HSE06 on r²SCAN+rVV10 geometries predicts that Ca,Ta co-doped antipolar orthorhombic Pbca HfO<sub>2</sub> with 3.12% Ca and 6.25% Ta on the cation sites (stress-free, one quasi-random Hf29Ta2CaO64 cell) (remark: not checked against measurements) has a HOMO offset relative to the polar orthorhombic Pca2_1 phase, with levels aligned at the anions of -0.07 eV and an anion-aligned conduction band edge, with the polar Pca21 phase's conduction band edge as zero of -0.02 eV.
HSE06 on r²SCAN+rVV10 geometries gives monoclinic (P21/c) Hf0.5Zr0.5O2 with Sc on 3.12% of the cation sites and H on 1.56% of the anion sites (stress-free, one quasi-random Zr16Hf15ScO63H cell) (remark: not checked against measurements) a HOMO offset relative to the polar orthorhombic Pca2_1 phase, with levels aligned at the anions of -0.01 eV and an anion-aligned conduction band edge, with the polar Pca21 phase's conduction band edge as zero of -0.24 eV.
HSE06 on r²SCAN+rVV10 geometries gives baddeleyite-type (P21/c) Hf<sub>0.5</sub>Zr<sub>0.5</sub>O<sub>2</sub> with La substituting 6.25% of the cations, dopant-compensating vacancies on 1.56% of the O sites and additional uncompensated vacancies on 1.56% of the O sites (stress-free, one quasi-random Hf15Zr15La2O62 cell) (remark: not checked against measurements) a HOMO offset relative to the polar orthorhombic Pca2_1 phase, with levels aligned at the anions of 0.07 eV and an anion-aligned conduction band edge, with the polar Pca21 phase's conduction band edge as zero of 0.09 eV.
HSE06 on r²SCAN+rVV10 geometries predicts that tetragonal (P42/nmc) HfO<sub>2</sub> co-doped with 12.5 at.% Y and 6.25 at.% W (cation basis) (stress-free, one quasi-random Hf26Y4W2O64 cell) (remark: not checked against measurements; the tetragonal cell is distorted, and is tetragonal only on average) has a HOMO offset relative to the polar orthorhombic Pca2_1 phase, with levels aligned at the anions of -0.07 eV and an anion-aligned conduction band edge, with the polar Pca21 phase's conduction band edge as zero of 0.64 eV.